LDA predicts that a (11-20) film of CuCoS2 (about 12 Å thick (on the ordered crystal's own axes)) has an electron work function of 5.3 eV.

SCAN+rVV10 predicts that Ga substituting for Sn (site 2 of 3) in Mg4Pd2Sn5 [P2/m] (1 in 15) (remark: doubtful: it includes the strain energy of another functional's geometry) has an energy of substitution of 0.1 eV.

HSE06 predicts that a neutral Ti vacancy (site 2 of 2) in TiMoSeTe3 [P3m1] (36-atom cell) has a mean density of states in a window of roughly ±0.4 eV centred on EF of 0.214 states/eV per atom.

PBEsol+DMFT predicts that TiP4 [Cmmm] has a calculated bandgap energy of 0.0 eV.